Calculated properties

## Ti₂VO₆ in P2₁, bands: r2scan, kelvin: 600
r²SCAN+DMFT on the frontier bands at 600 K, paramagnetic results
persistent local magnetic moment (frontier-band DMFT): 1 Bohr magnetons

## Tm₂Cr₂O₇ in I4₁/a, bands: r2scan, kelvin: 600
r²SCAN+DMFT on the frontier bands at 600 K, paramagnetic results
remark: 4f moments left out
persistent local magnetic moment (frontier-band DMFT): 2 Bohr magnetons

## TiVO₄ in P2₁, bands: r2scan, kelvin: 600
r²SCAN+DMFT on the frontier bands at 600 K, paramagnetic results
persistent local magnetic moment (frontier-band DMFT): 1 Bohr magnetons

## CrTi₂O₆ in P4̄2₁m, bands: r2scan, kelvin: 600
r²SCAN+DMFT on the frontier bands at 600 K, paramagnetic results
persistent local magnetic moment (frontier-band DMFT): 2 Bohr magnetons